Computed values

Q: What does SOGGA11-X give for Zr2TiGeO8 in Pmmm (remark: doubtful: it includes the strain energy of another functional's geometry)?
A: The energy of mixing from Zr3GeO8 and Ti3GeO8 in the Pmmm structure is 51.31 meV/atom.